Task: estimate the DFT-r2SCAN result for VCrIrSi in F-43m, cubic.
Answer: G 112 GPa, Young's modulus of elasticity 296 GPa, Poisson's ratio ν 0.32, mass per unit volume 10.8 g cm⁻³, hydrostatic bulk modulus 273 GPa and universal anisotropy factor A_U 0.03

Task: estimate the r²SCAN+rVV10 result for La₂Ni₂Te in P-6m2, hexagonal.
Answer: ΔE_f -0.85 eV atom⁻¹

Q: What does r²SCAN+U give for Cs₂UI₅Cl in I4mm, tetragonal?
A: The E_above_hull is 5 meV atom⁻¹ and the mass per unit volume is 4.59 g cm⁻³.

Task: estimate the DFT-r2SCAN result for Na3PaNp2N6 in C2/m.
Answer: per-atom electron population of the occupied Pa(6d) states 1.9, Pa 6d-band center vs. VBM (occupied states) -3.43 eV, per-atom electron population of the occupied Pa(5f) states 1.6, Pa 5f-band center vs. VBM (occupied states) -2.08 eV, per-atom electron population of the occupied Np(6d) states 1.8 and Np 6d-band center vs. VBM (occupied states) -3.39 eV

Task: estimate the DFT-r2SCAN result for CuTaVS₄ in Imma, orthorhombic.
Answer: orbital-resolved DOS at E_F for Cu 3d (eV⁻¹ per Cu atom) 0.12, orbital-resolved DOS at E_F for Ta 5d (eV⁻¹ per Ta atom) 0.36, orbital-resolved DOS at E_F for V 3d (eV⁻¹ per V atom) 1.27 and orbital-resolved DOS at E_F for S 3p (eV⁻¹ per S atom) 0.12

Task: estimate the DFT-r2SCAN result for Y₂InSn in Amm2, orthorhombic.
Answer: per-atom electron population of the occupied Sn(5s) states 1.3, mean energy of the filled tin 5s states measured from the Fermi level -7.57 eV, per-atom electron population of the occupied Sn(5p) states 3.0 and mean energy of the filled tin 5p states measured from the Fermi level -2.31 eV

Q: What does DFT-r2SCAN give for Hf₄BN₃ in Pm-3m, cubic?
A: The orbital-resolved DOS at E_F for Hf 5d (eV⁻¹ per Hf atom) is 0.35, the orbital-resolved DOS at E_F for B 2p (eV⁻¹ per B atom) is 0.29 and the orbital-resolved DOS at E_F for N 2p (eV⁻¹ per N atom) is 0.091.

Task: estimate the DFT-HSE06 result for Sr₂ZnO₂Br₂ in I4/mmm, tetragonal.
Answer: calculated smallest valence-to-conduction band separation at the same k-point 4.81 eV and calculated E_g (with SOC) 3.25 eV

Q: What does DFT-r2SCAN give for CaPd2Zn3 in P6/mmm?
A: The ⟨q_Bader⟩(Ca) is 1.42 e, the ⟨q_Bader⟩(Pd) is -0.79 e and the ⟨q_Bader⟩(Zn) is 0.06 e.

Q: What does r²SCAN+U give for NbVO₄ in C2/m, monoclinic?
A: The modulus of the vanadium nuclear quadrupole coupling e²Qq/h is 9.78 MHz and the V NQR frequency ν_NQR (highest line) is 2.09 MHz.

Q: What does DFT-r2SCAN give for Y3Mg3CuAgZn in P-6?
A: The ΔE_f is -0.27 eV atom⁻¹.

Task: estimate the DFT-r2SCAN result for Ba₂Mg₄GeSi₃ in P-4m2, tetragonal.
Answer: V_zz at the Ba nucleus 3.43 ×10²¹ V/m², electric field gradient asymmetry η at the barium nucleus 0.09, modulus of the barium nuclear quadrupole coupling e²Qq/h 19.6 MHz, Ba NQR frequency ν_NQR (highest line) 9.81 MHz, V_zz at the Ge nucleus -19.7 ×10²¹ V/m² and electric field gradient asymmetry η at the germanium nucleus 0.00

Q: What does DFT-r2SCAN give for V₄Ga₂CN in P-3m1, trigonal?
A: The unscreened free-electron (Drude) plasma energy is 3.69 eV, the smallest eigenvalue of the unscreened plasma frequency tensor is 1.59 eV, the energy of the lowest plasmon mode is 17.80 eV, the solar absorptance α_s (opaque) is 46 %, the daylight transmittance of a 10 nm film is 20 % and the hyperbolic spectral bandwidth Δ(ħω) is 0.00 eV.

Task: estimate the r²SCAN+U+rVV10 result for RbNaNi₂Cl₈ in R-3, rhombohedral.
Answer: conduction-band effective mass 13.00 m_e

Task: estimate the r²SCAN+rVV10 shifted to the HSE06 gap result for RbSrIrCl₆ in P312, trigonal.
Answer: refractive index perpendicular to the c axis at 589 nm 1.75 and refractive index along the c axis at 589 nm 1.74

Task: estimate the r²SCAN+U result for ZnMn₃Nb₂O₉ in P3c1, trigonal.
Answer: net spin moment 0.33 μ_B/atom

Q: What does r²SCAN+rVV10 give for AgSn₂Sb in R-3m, rhombohedral?
A: The reflectance trough wavelength is 620 nm and the reflectivity at the dip is 79 %.

Q: What does r²SCAN+rVV10 give for SnTaTe₂ in P-6m2, hexagonal?
A: The perceptual lightness L* is 71, the color coordinate a* is 4, the CIELAB b* is 4 and the C* value in CIELAB color space is 6.

Task: estimate the DFT-r2SCAN result for Sr₂RhIrZn₆ in R-3m, rhombohedral.
Answer: G 18.9 GPa, Young's modulus of elasticity 52.1 GPa, Poisson's ratio ν 0.37, mass per unit volume 6.73 g cm⁻³, hydrostatic bulk modulus 68.8 GPa and universal anisotropy factor A_U 16

Q: What does DFT-r2SCAN give for Ca₄Au₃In in Pmm2, orthorhombic?
A: The electronic DOS at the Fermi energy is 0.59 per eV per atom.

Q: What does DFT-HSE06 give for BaYAgTeSe₂ in Cmcm, orthorhombic?
A: The calculated energy band gap is 1.68 eV.

Task: estimate the DFT-HSE06 result for Li₅ThO₅ in C2/m, monoclinic.
Answer: calculated smallest valence-to-conduction band separation at the same k-point 0.66 eV

Task: estimate the DFT-r2SCAN result for Mg3Ir4Ge4 in Immm.
Answer: absorptive part ε_2 of the interband dielectric function averaged from 800 to 2500 nm 30

Task: estimate the r²SCAN+rVV10 result for HgCd₄Te₅ in R3m, rhombohedral.
Answer: electron DOS mass m_de 0.065 m_e, 300 K effective density of conduction-band states N_C 4.1e+17 per cm³, E_CB2 − E_CB1 0.92 eV, hole mass 0.76 m_e, DOS effective mass m*_DOS (holes) 1.4 m_e and effective DOS N_v (T = 300 K) 4.2e+19 per cm³

Q: What does DFT-HSE06 give for BaCaSi in Pnma, orthorhombic?
A: The calculated energy band gap is 0.66 eV.

Task: estimate the r²SCAN+U result for Cu₃GaV₄O₁₄ in P1, triclinic.
Answer: second-order elastic constant C24 -10.4 GPa, second-order elastic constant C25 0.9 GPa, second-order elastic constant C26 -24.2 GPa, second-order elastic constant C34 -23.1 GPa, second-order elastic constant C35 -17.6 GPa and second-order elastic constant C36 -21.8 GPa

Task: estimate the r²SCAN+U result for Tm₂CuB₄O₁₀ in P2₁/c, monoclinic.
Answer: per-atom electron population of the occupied Tm(5d) states 1.2, Tm 5d-band center vs. VBM (occupied states) -3.44 eV, per-atom electron population of the occupied Cu(3d) states 9.2, Cu 3d-band center vs. VBM (occupied states) -3.43 eV, per-atom electron population of the occupied B(2p) states 1.0 and B 2p-band center vs. VBM (occupied states) -5.80 eV

Q: What does r²SCAN+rVV10 give for BaLa₂P in R3m, rhombohedral?
A: The per-atom electron population of the occupied P(3p) states is 3.6 and the mean energy of the filled phosphorus 3p states measured from the Fermi level is -2.73 eV.

Task: estimate the r²SCAN+rVV10 shifted to the HSE06 gap result for YAlSe₃ in Pm, monoclinic.
Answer: static index of refraction (electronic only) 2.39, optical dielectric constant 5.73, real part of the complex refractive index at 589 nm 2.57, long-wavelength Δn 0.122, optical anisotropy Δn (589 nm) 0.194 and direct absorption onset at α = 1 μm⁻¹ 2.56 eV

Q: What does DFT-r2SCAN give for Pd2Pt4In2B in I4/mmm?
A: The DOS at the Fermi level (SOC included) is 0.29 per eV per atom.

Task: estimate the DFT-r2SCAN result for AgGa₂Sn₂ in P4/mbm, tetragonal.
Answer: unscreened free-electron (Drude) plasma energy 7.29 eV, smallest eigenvalue of the unscreened plasma frequency tensor 6.69 eV, energy of the lowest plasmon mode 12.57 eV, Q_LSP (−ε′/ε″) at 633 nm 1.2, solar absorptance α_s (opaque) 17 % and daylight transmittance of a 10 nm film 12 %

Q: What does DFT-r2SCAN give for Ba₈AuSn₂ in C2/m, monoclinic?
A: The ΔE_f is -0.52 eV atom⁻¹.